Calculations on Rb$_4$Au$_4$Se$_2$TeS (space group Imm2) with HSE06 hybrid DFT yield a theoretical electronic band gap of 2.6 eV.